r2SCAN gives Li$_{3}$Hf$_{7}$Ir$_{7}$Cu$_{3}$Ga$_{3}$Sb$_{4}$ (space group R3) a magnetic moment per atom of 0.00 μB per atom.